1. Th₅OsAs₄ (P4/nmm), substrate: MgO(001): DFT (r2SCAN) epitaxial strain on MgO(001) (best simple match) 0.9 %, epitaxial strain on MgO(001) at the optimal symmetry-conserving lattice match 0.9 %, misfit strain for the best simple symmetry-preserving match to MgO(001) 0.9 %, minimum coincidence cell area A_min on MgO(001) for misfit up to 2% 18 Å²